* Ca5Mg [P4/mmm], (110) surface, 5.6 Å film: rMS-RPBEl work function Φ 2.59 eV